First-principles data

r2SCAN on r2SCAN+rVV10 geometries gives a Co atom (bonded to 7 C, and to Ga of the surface) of intact adsorbed CoCp(CO)2 on clean (110)-oriented GaAs surface (adsorption density 0.74 nm⁻²) a ground-state QTAIM charge of Co of 0.53 e. r2SCAN ΔSCF on r2SCAN+rVV10 geometries gives a surface O atom (bonded to 2 Hf, and to Hf of the adsorbate; 0.2 Å above the adsorbate-free surface's top heavy atom) beside intact adsorbed HfCl4 on pristine (001) facet of m-HfO₂ (adsorption density 0.95 nm⁻²) (remark: its lab check passed, but had no case like this; the surface is metastable, as it has a lower form; partly dissociated, with a bond stretched by over 18%; a bond of the surface opens) an O 1s binding energy (referenced to the vacuum level of the adsorbate-free surface, calibrated to one measured line) of 536.14 eV, an O 1s chemical shift referenced to the substrate's own O 1s line of 0.09 eV, an initial-state contribution to the substrate-referenced oxygen 1s binding-energy shift of -0.05 eV and an O 1s XPS shift due to final-state effects, measured from the substrate's own peak of 0.14 eV. r2SCAN meta-GGA predicts that an In atom (bonded to 6 O; 3.83 Å from the defect) at interstitial H (charge -1; as H on metal; nearest metals In at 1.8 Å, In at 2.3 Å, In at 2.4 Å, In at 3.6 Å and In at 3.7 Å) in amorphous In-Zn-O with In:Zn = 5:1 (remark: such values missed their lab check, which had only other elements; a learned potential made the glass; usually not the lowest form at this charge; includes a lasting rearrangement of the glass) has a C_Q (e²qQ/h) of ¹¹⁵In of 121 MHz and an electric field gradient asymmetry parameter of 0.85. PBEsol ΔSCF on r2SCAN+rVV10 geometries predicts that an Al atom (bonded to O and 2 C, and to N of the surface) of intact adsorbed AlMe2(OiPr) on bare (0001) face of beta-Si₃N₄ (adsorption density 0.67 nm⁻²) (remark: not checked against measurements; the surface is metastable, as it has a lower form; at best metastable, as a reacted form is lower) has an E_B(Al 2p3/2) − E_B(Al 2p3/2 of gaseous AlMe2(OiPr), site bonded to O and 2 C) of 1.31 eV. DD-PBE0 on HSE06 geometries predicts that a vacancy–Te defect pair (V_{Ga}–Te_{P}) in gallium phosphide (charge +1, spin 3/2, about C3v symmetry, nucleus: Te with 3 Ga at 2.68 Å, part of the defect, 3.52 Å from the atom with the most spin) (remark: the ground state is unsure) has a Voronoi spin population of the atom of 0.165 electrons. ωB97M-V/SMD//B3LYP-D4 predicts that the 1st TS of In-As scission in InAs wet etching (etchant HBr, water solvent, cluster model In(OH)₂(H₂O)-AsH₂) (3 further explicit waters, etchant at 1 mol/L, its parts already together, a path on which the metal first binds the new group; at this point: In-Br forms) has an intrinsic atomic orbital (IAO) charge of the departing arsenic of -0.13 e. ωB97M-V/SMD//B3LYP-D4 predicts that the third transition state in the aqueous cleavage of the Si-H bond of SiH(GeH3)(OH)-H (a cluster model of SiGe) by OH⁻ (3 further explicit waters, etchant at 1 mol/L, associative path; at this point: H transfer) has an IAO partial charge of the central Si of 1.27 e and an intrinsic atomic orbital (IAO) charge of the departing hydrogen of -0.43 e. HSE06 on r2SCAN geometries gives an O atom (bonded to 2 Ga and 1 Zn; 3.60 Å from the defect) at an O vacancy (charge 0; the missing O was bonded to 1 Ga and 3 Zn; nearest metals Zn at 1.2 Å, Ga at 1.4 Å, Zn at 3.0 Å, Zn at 3.2 Å and Ga at 3.2 Å) in amorphous InGaZnO_x (In/Ga/Zn molar ratio 1/3/2) (remark: such values missed their lab check; a learned potential made the glass; includes a lasting rearrangement of the glass) an oxygen-17 quadrupolar coupling C_Q of -4.28 MHz. rev-vdW-DF2//r2SCAN+rVV10 predicts that a neutral S atom on C's site in H/diamond(110) (slab model with a 1.07 nm² lateral cell) (remark: r2SCAN+rVV10 missed its lab check; a carrier lies partly on the slab's underside; includes a rearrangement of the surface; its electronic state is in doubt; the reference's carrier lies at the surface, so it depends on that one's depth) has a segregation energy from the fifth atomic layer to the top atomic layer, with that site's H gone to the gas as ½ H2 (negative if favourable) of -5.74 eV. HSE06 hybrid DFT gives a Re dopant on a Ti site in antiferrodistortive strontium titanate (charge 0, spin 3/2, about C4h symmetry, nucleus: Ti with 6 O at 1.93 to 1.96 Å, 3.92 Å from the atom with the most spin, mean of 6 alike) (remark: hardly checked against measurements for such a metal; much of the isotropic part may be the PAW potential's error; some of the distortion may be the host's own; the orbital term is left out, and may be large) an isotropic part of the ⁴⁷Ti hyperfine tensor of 1.17 MHz. DFT (PBEsol) gives the band of the Si-O stretch of OH bonded to Si (mixed with the bend of OH bonded to Si; motion of the slab's own bonds; 9 modes per cell) at the reacting site before the step O-H* + Si(nPr)(OMe)3 → O-Si(nPr)(OMe)2* + MeOH on OH-terminated α-cristobalite SiO₂(101) with 4.9 single Si-OH groups per nm² (computational cell 1.6 nm² in area) (remark: such values missed their lab check in r2SCAN+rVV10) an intensity-weighted harmonic frequency ΣI_iω_i/ΣI_i of 911 1/cm. r2SCAN ΔSCF on r2SCAN+rVV10 geometries gives a surface In atom (bonded to 5 O, and to O of the adsorbate; 0.9 Å below the adsorbate-free surface's top heavy atom; one of 2 alike) beside reacted HCOOH (split into CHO2 (on In) and H (on O)) on bare bixbyite In2O3(111) (coverage 0.56 per nm²) (remark: its calibration, in a metal, may not carry over; other products may be lower) an In 3d5/2 binding energy (referenced to the vacuum level of the adsorbate-free surface, calibrated to one measured line) of 449.57 eV. LAK on r2SCAN geometries gives an O atom (bonded to 3 Ga; 2.79 Å from the defect) at interstitial H (charge -1; as a hydroxyl; nearest metals Zn at 2.2 Å, Ga at 2.6 Å, Ga at 2.7 Å, Ga at 2.8 Å and Ga at 2.9 Å) in amorphous Ga-Zn-O with Ga:Zn = 5:1 (remark: such values missed their lab check; a learned potential made the glass; metals trap two of the electrons; includes a lasting rearrangement of the glass) an oxygen-17 quadrupolar coupling C_Q of 4.37 MHz. ωB97M-V//r2SCAN+rVV10 predicts that the reaction OH* + H2O2 → OOH* + H2O (surface group's replacement) on hexagonal La₂O₃(0001) hydroxylated to 10.0 OH/nm² (slab model with a 1.20 nm² lateral cell) (remark: not checked against measurements; a higher saddle may lie on the way; the barrier may be largely the molecule's release from another site; the product isn't quite the equation's) has a surface reaction barrier from the adsorbed reactant, E_act of 0.53 eV, a transition state energy with respect to the isolated reactants of -0.67 eV, an E_a,rev (from adsorbed products) of 0.01 eV and an E_a,overall incl. desorption (largest energy increase from any state to a later one) of 0.83 eV. r2SCAN+rVV10//rev-vdW-DF2 predicts that Co(CH₂CHCH₂)(CO)₃* dissociation to Co(CH₂CHCH)(CO)₃* + H* on the (111) face of Si-terminated CoSi₂ carrying 2.7 N(CH₃)₂ per nm² (slab area 1.49 × 10⁻¹⁴ cm² per cell) (remark: the same calculation in rev-vdW-DF2 missed its lab check on clean surfaces' barriers; any barrier to entering the layer is left out) has a transition-state energy referenced to the vapor-phase reactant of -0.62 eV. RPBE at r2SCAN's lattice gives a B–B defect pair (B_{Si}–B_{Si}) in 3C-silicon carbide in F4̄3m, no. 216 (3C polytype, charge 0, Cs symmetry, local vibrational mode: the 3rd highest of 4, mostly of atoms other than the defect's B and B, in a phonon gap) (remark: its lab check passed, but had no case like this) a harmonic frequency ω of 679 1/cm. r2SCAN+rVV10 gives a shorted capacitor of polar (Pca21) Hf0.5Zr0.5O2 (001) between Mo(110) electrodes (8 cation planes thick, ordered alloy, bcc Mo strained to fit the film, abrupt single-domain model, polarization counted from cubic fluorite, with Ti in place of the metal of the electrode's first plane at its top interface, polarized toward the top interface, planes counted from the interface that the polarization points away from) (remark: not checked against measurements) an out-of-plane polar displacement of cations relative to anions in cation layer 2 of 0.22 angstrom, an out-of-plane polar displacement of cations relative to anions in cation layer 3 of 0.23 angstrom, an out-of-plane polar displacement of cations relative to anions in cation layer 4 of 0.23 angstrom, an out-of-plane polar displacement of cations relative to anions in cation layer 5 of 0.24 angstrom, an out-of-plane polar displacement of cations relative to anions in cation layer 6 of 0.23 angstrom and an out-of-plane polar displacement of cations relative to anions in cation layer 7 of 0.22 angstrom. DD-PBE0 on HSE06 geometries predicts that a Co–In defect pair (Coᵢ–In_{Si}) in silicon (charge state 0, S = 1, approximately C_3v symmetry) has a total cobalt spin population of 1.58 electrons, a total indium spin population of 0.07 electrons and a total silicon spin population of 0.34 electrons. PBEsol ΔSCF on r2SCAN+rVV10 geometries gives a Co atom (in C12H9Co2O6; bonded to 5 C, and to 2 Ru of the surface) of reacted dicobalt hexacarbonyl tert-butylacetylene (split into C12H9Co2O6 (on O and Ru) and H (on Ru)) on Ru(0001), with a quarter layer of O in hcp hollows (2×2) (coverage 0.57 per nm²) (remark: not checked against measurements; other products may be lower; less sure for a transition metal in a compound) a core-level Co 2p3/2 binding-energy shift (relative to Co bonded to 5 C and Co in gaseous CCTBA, after adding the adsorbate-free surface's work function) of -2.21 eV. LC-ωPBE-D3(BJ)/SMD//B3LYP-D4 gives the aqueous cleavage of the Si-C bond of Si(OH)3-CF3 (a cluster model of a low-k film, as made or after a plasma) by OH⁻ (3 further explicit waters, etchant at 1 mol/L, associative path) (remark: this method missed its lab check) a Gibbs free energy of association of the separated reactants into the reactant complex at 25 °C of -26.9 kJ/mol, a ΔG‡(TS1) vs. separated reactants (Si–O formation + H transfer, 25 °C) of 24.4 kJ/mol, a free energy ΔG of the reaction intermediate referenced to infinitely separated reactants (adduct, 25 °C) of -30.5 kJ/mol, a G(TS2) − ΣG(isolated reactants) for Si–C bond breaking with H transfer at 25 °C of 18.4 kJ/mol and a ΔG_PC relative to isolated reactants (T = 25 °C) of -121.5 kJ/mol. r2SCAN-D4/SMD//B3LYP-D4 gives Zr-O bond breaking by H₂O₂(aq), without O-O scission, in ZrO₂ modeled as a ZrF₃-OZr(OH)₃ cluster (pathway with the entering group first bound to the metal, at 1 M etchant with 3 more explicit waters) (remark: this method missed its lab check; in ωB97M-V/SMD it lies below a neighboring minimum, so is no barrier from that side; includes the metal's uptake of water; the metal may hold too few waters; forms with a further bridge, which can be much lower, were left out) a TS3 free energy referenced to the free reactants (H transfer, 25 °C) of -120.6 kJ/mol. TASK on r2SCAN geometries predicts that InSb (F-43m) with P replacing 3.12% of the Sb atoms (4.5×10²⁰ cm⁻³) (ordered doping with neutral centers, lattice parameters constrained to undoped r2SCAN+rVV10 values, excluding spin-orbit coupling) (remark: not checked against measurements) has a free-carrier-to-dopant ratio n_free/N_dop (carriers in host bands) of 0.00. HSE06 on r2SCAN geometries gives an O atom (bonded to 2 Ga and 1 Zn; 1.67 Å from the defect) at interstitial H (charge +1; as a hydroxyl; nearest metals Ga at 2.4 Å, Ga at 2.5 Å, Ga at 2.6 Å, In at 2.8 Å and Zn at 2.8 Å) in amorphous InGaZnO_x (In/Ga/Zn molar ratio 2/3/1) (remark: such values missed their lab check; a learned potential made the glass) an oxygen-17 quadrupolar coupling C_Q of -4.92 MHz. r2SCAN on r2SCAN+rVV10 geometries gives a surface Ag atom (bonded to 2 H and 9 Ag; 0.1 Å above the adsorbate-free surface's top heavy atom) beside the adsorbed product of the step H2 → H* + H* (H2 dissociates at a bond to H) on bare Ag(111) (coverage 0.87 per nm²) (remark: the product may have lower forms) a ground-state QTAIM charge of Ag of 0.14 e and a final-state partial charge on Ag from Bader analysis, including the charge of the core hole of 0.58 e. rev-vdW-DF2 gives inward diffusion of O at the ferromagnetic Co(0001) surface (adsorbed oxygen at 4.2 atoms per nm² (2 per cell), only the most loosely bound atom below the surface, moving from its most favorable site at most 2.15 Å deep to the most favorable one between 2.15 and 4.3 Å deep) (remark: not checked against measurements; a lower route may have been missed) an effective barrier for the overall process, ZPE not included of 1.54 eV, a barrier zero-point correction ΔZPE of -0.01 eV and a pre-exp. factor (300 °C) of 6e+12 s⁻¹. HSE06 hybrid DFT gives a C–Sn defect pair (Cᵢ–Sn_{C}) in carbon in Fd3̄m, no. 227 (lowest-energy configuration for each charge state) (remark: depends on the cell's size) a relaxation volume of the defect with charge +1, electron chemical potential at the VBM of 26.0 Å3, a relaxation volume in charge state +1 with the Fermi level at the conduction band minimum of 26.9 Å3, a minimum dE_f/dε over defect orientations for biaxial tensile strain in the (001) plane, q = +1, E_F at the VBM of -1504 meV/%, a maximum dE_f/dε over defect orientations for biaxial tensile strain in the (001) plane, q = +1, E_F at the VBM of -1029 meV/%, a strain derivative of the defect formation energy for uniaxial stress along [110] (tensile strain positive), charge state +1, E_F at the VBM, minimum over defect orientations of -869 meV/% and a max. dE_f/dε over orientations (uniaxial stress ∥ [110], tensile ε > 0, q = +1, E_F = E_VBM) of -488 meV/%. LAK on r2SCAN geometries gives an O atom (bonded to 3 Ga; 2.38 Å from the defect) at interstitial H (charge -1; as H on metal; nearest metals Ga at 1.6 Å, Ga at 1.8 Å, Ga at 2.8 Å, Ga at 2.9 Å and Ga at 3.0 Å) in amorphous Ga2O3 (remark: such values missed their lab check; a learned potential made the glass; usually not the lowest form at this charge) an oxygen-17 quadrupolar coupling C_Q of 5.01 MHz. r2SCAN meta-GGA predicts that a La dopant on a Zr site in zircon (ZrSiO₄) (overall spin moment 1 μB when the defect charge is 0, 0 μB when it is -1) (remark: depends on the cell's size; less sure for a partly filled level; this method missed its lab check) has a (0/−) charge transition level above the VBM of 0.10 eV and a (0/−) charge transition level below the CBM of 5.14 eV. r2SCAN meta-GGA gives Co interstitial in a-In₂O₃ (charge q = +3, E_F − E_VBM = E_g/2, mean of the per-cell minimum-energy sites) (remark: not checked against measurements; a learned potential made the glass) a solution energy relative to bulk Co of -2.68 eV and a formation energy with μ_Co set to the energy of an isolated Co atom of -7.30 eV. HSE06//r2SCAN+rVV10 predicts that the reaction O(surface) + F2(g) → 2 F(surface) + 1/2 O2(g) on initially bare α-Al2O3(1-102), after replacing 1.6 O per nm² by 2 F each (1.22 nm² cell) (remark: not checked against measurements; a rebuilt layer, which a real surface needn't reach) has a mean differential reaction energy over the range from zero to this coverage of -5.20 eV. HSE06 hybrid DFT predicts that an O atom (bonded to 3 Ga at 1.96 to 2.03 Å; 0.1 Å from the defect's centre; 1.3 Å into the GaN from the interface at the Ga face (0001) of GaN) at an N vacancy (charge +1; 1.3 Å into the GaN from the interface at the Ga face (0001) of GaN) in a stack of GaN/SiO₂ heterostructure formed on the polar surfaces of GaN (remark: one small model of the interface; atoms move off their sites) has a ground-state IAO charge of O of -0.72 e. r2SCAN+rVV10 predicts that AlN in the NaCl (B1) structure containing 8.33% strontium and 8.33% zirconium on the metal sites (no applied stress, one SQS realization with cell contents Al₄₀Sr₄Zr₄N₄₈) (remark: this method missed its lab check) has a ΔE vs. wurtzite (B4) of 385.2 meV per formula unit.